First-principles data

Formula & Space group & Case & Theory & Result & measured \\
\hline
Ni$_2$PdCoGe$_4$ & Pm & - & DFT (PBEsol) & lattice constant a 5.470 Å; lattice constant b 3.367 Å; lattice constant c 5.926 Å; density 8.723 g/cm³; mean distance to the nearest neighbour 2.348 Å; β of the conventional cell 90.32 ° & - \\
MgO$_2$ & R$\bar{3}$m & - & DFT (PBE) & lattice constant a 3.203 Å; lattice constant c 10.45 Å; density 3.021 g/cm³; mean distance to the nearest neighbour 1.692 Å; shortest distance from O to its first shell of neighbours 1.487 Å; longest distance from O to its first shell of neighbours 1.487 Å & MgO2 (Pa-3): density 3.3 g/cm³ \\
CoFeMn$_2$ & P4/mmm & - & DFT (PBEsol) & lattice constant a 2.787 Å; lattice constant c 5.593 Å; density 8.586 g/cm³; mean distance to the nearest neighbour 2.411 Å; shortest distance from Fe to its first shell of neighbours 2.406 Å; longest distance from Fe to its first shell of neighbours 2.406 Å & - \\
MoTaC$_2$ & P$\bar{6}$m2 & under 3 GPa & DFT (PBEsol) & lattice constant a 2.982 Å; lattice constant c 5.388 Å; density 12.05 g/cm³; mean distance to the nearest neighbour 2.171 Å; mean distance from the Mo site to its 6 nearest neighbours 2.155 Å & - \\